Computed values

| Crystal | Symmetry | System | Functional | Specific surface energy [J/m2] |
|---|---|---|---|---|
| (SF6)(F2) | P-1 | (101) surface | r2SCAN+rVV10 | 0.09 |